Calculated properties

Q: What does GGA-PBEsol give for a neutral Bi vacancy defect (site 3 of 3) in Bi2 S3 (P-1, triclinic) (30-atom cell) (remark: doubtful)?
A: The net spin moment of the cell is 0.329 μB and the largest spin moment on one atom is 0.053 μB.

Q: What does r2SCAN+rVV10 give for C-site P (site 6 of 8) in C8 Si7 Ti1 (Cm, monoclinic) (1 in 16)?
A: The net spin moment of the cell is 0.935 μB and the largest spin moment on one atom is 0.319 μB.